Computed values

Q: What does DFT-r2SCAN give for the neutral C interstitial (Cᵢ) in Al₂Fe₅ (space group R3̄m, #166) (28 atoms per supercell)?
A: The density of states within about 0.4 eV of the Fermi energy is 0.506 states/eV per atom, the spin polarization P close to the Fermi level is -28.25 %, the total magnetization of the cell is 46.86 μB and the largest local magnetic moment (spin contribution) is 2.736 μB.